{"formula": "ligand redistribution GaH(C2H5)2(g) + BH3(g) → GaH2(C2H5)(g) + BH2CH2CH3(g)", "xc": "CCSD(T)//ωB97X-D3(BJ)", "remark": "not checked against measurements", "298 K reaction enthalpy [kJ mol⁻¹]": -20.9}
{"formula": "gas-phase reaction MoH2Cp2 + Si(CH3)(OSiH3)3 → MoH2(CH3)Cp + Si(OSiH3)3(cyclo[CHCHCHCHCH])", "case": "second reactant: a molecular model of a methyl; surface modeled: a low-k organosilicate", "xc": "PW6B95-D3(BJ)//ωB97X-D3(BJ)", "remark": "not checked against measurements", "298 K reaction enthalpy [kJ mol⁻¹]": 311.6}
{"formula": "bimolecular gas-phase abstraction step NH2 + SiH(CH3)3 → NH3 + Si(CH3)3", "xc": "ωB97M-V//ωB97X-D3(BJ)", "298 K reaction enthalpy [kJ mol⁻¹]": -47.3, "reaction Gibbs free energy (T = 100 °C, p = 1 bar) [kJ mol⁻¹]": -48.6, "reaction Gibbs free energy (T = 200 °C, p = 1 bar) [kJ mol⁻¹]": -48.7, "reaction Gibbs free energy (T = 300 °C, p = 1 bar) [kJ mol⁻¹]": -48.8, "reaction Gibbs free energy (T = 400 °C, p = 1 bar) [kJ mol⁻¹]": -48.7}
{"formula": "gas-phase reaction MoH2Cp2 + Si(NH2)(OSiH3)3 → MoH(NHSi(OSiH3)3)Cp2 + H2", "case": "second reactant: a molecular model of an amino group on oxide; surface modeled: silicon oxynitride", "xc": "ωB97M-V//ωB97X-D3(BJ)", "remark": "not checked against measurements", "298 K reaction enthalpy [kJ mol⁻¹]": 21.1, "reaction Gibbs free energy (T = 100 °C, p = 1 bar) [kJ mol⁻¹]": 56.9, "reaction Gibbs free energy (T = 200 °C, p = 1 bar) [kJ mol⁻¹]": 66.5, "reaction Gibbs free energy (T = 300 °C, p = 1 bar) [kJ mol⁻¹]": 75.8, "reaction Gibbs free energy (T = 400 °C, p = 1 bar) [kJ mol⁻¹]": 84.9}